Calculated properties

Within harmonic transition-state theory on RPBE//rev-vdW-DF2, splitting of chemisorbed SiF2I2 into adsorbed SiFI2 and a fluorine adatom on Si-terminated CoSi2(111) (remark: the path may rise further; only an estimate, as no saddle converged) is found to have a log₁₀(k_−1/s⁻¹), reverse step, per site with θ = 1 for each reacting adsorbate, T = 300 °C of -1.7 and a log10 of the reactive sticking probability at 300 °C of -18.2. AlH(CH3)2Br adsorbed on the Al-terminated Al3Ti(110) surface was studied in optB88-vdW//rev-vdW-DF2 (remark: the same calculation in rev-vdW-DF2 missed its lab check; some starts fell apart, so it may be short-lived), where its formation energy w.r.t. Al(s) + HBr(g) + CH4(g) + H2(g) equals -1.47 eV.